Mg₂Zn₃Ga (Fmmm) by r²SCAN → nearest neighbours (Zn–Zn) 2.48 Å, nearest neighbours (Zn–Ga) 2.51 Å, nearest neighbours (Mg–Zn) 2.93 Å, nearest neighbours (Mg–Ga) 2.95 Å
La2H4Se (R-3m) by r²SCAN → nearest neighbours (La–H) 2.35 Å, nearest neighbours (H–Se) 3.10 Å
Mg2Pt3In2 (R-3m) by r²SCAN → nearest neighbours (Mg–Pt) 2.68 Å, nearest neighbours (Pt–In) 2.69 Å
YbCrF₅ (C2/c) by r2SCAN+U → nearest neighbours (Cr–F) 1.92 Å, nearest neighbours (Yb–F) 2.18 Å
La₃Au₂In (P4/mmm) by r²SCAN → nearest neighbours (La–Au) 3.26 Å, nearest neighbours (La–In) 3.43 Å
YNi₂Zn₃ (P6/mmm) by r²SCAN → nearest neighbours (Ni–Zn) 2.49 Å, nearest neighbours (Y–Ni) 2.94 Å
Ba₂Rh₃Ge (R-3m) by r²SCAN → nearest neighbours (Rh–Ge) 2.67 Å, nearest neighbours (Ba–Rh) 3.02 Å
Ba5(AsO4)3Cl (P63/m) by r²SCAN → nearest neighbours (As–O) 1.69 Å, nearest neighbours (Ba–O) 2.61 Å, nearest neighbours (Ba–Cl) 3.29 Å
LaMg₁₆Al₁₂ (R3m) by r²SCAN → nearest neighbours (Al–Al) 2.66 Å, nearest neighbours (Mg–Al) 2.79 Å, nearest neighbours (Mg–Mg) 3.04 Å, nearest neighbours (La–Mg) 3.12 Å
Y₁₂InGa₆ (Im-3) by r²SCAN → nearest neighbours (Ga–Ga) 2.44 Å, nearest neighbours (Y–Ga) 2.81 Å, nearest neighbours (Y–In) 3.56 Å
Cs₂Rh₂NpS₆ (C2/m) by r2SCAN+rVV10 → nearest neighbours (Rh–S) 2.40 Å, nearest neighbours (Np–S) 2.67 Å, nearest neighbours (Cs–S) 3.37 Å
Sc6GeAs2Se3 (C2/m) by r²SCAN → nearest neighbours (Sc–Ge) 2.66 Å, nearest neighbours (Sc–As) 2.69 Å, nearest neighbours (Sc–Se) 2.79 Å
Zr₄SnC₂S (P-6m2) by r²SCAN → nearest neighbours (Zr–C) 2.32 Å, nearest neighbours (Zr–S) 2.68 Å, nearest neighbours (Zr–Sn) 3.11 Å
C₈H₁₀Ag₂N₆O₄S (C2/c) by r2SCAN+rVV10 → nearest neighbours (N–H) 1.02 Å, nearest neighbours (C–H) 1.08 Å, nearest neighbours (C–N) 1.33 Å, nearest neighbours (O–S) 1.48 Å, nearest neighbours (Ag–N) 2.22 Å
SrMg2Cu (Cmcm) by r²SCAN → nearest neighbours (Mg–Cu) 2.79 Å, nearest neighbours (Sr–Cu) 3.13 Å
Ba₂SrNb₅O₁₅ (P4/mbm) by r²SCAN → nearest neighbours (Nb–O) 1.96 Å, nearest neighbours (Sr–O) 2.75 Å, nearest neighbours (Ba–O) 2.79 Å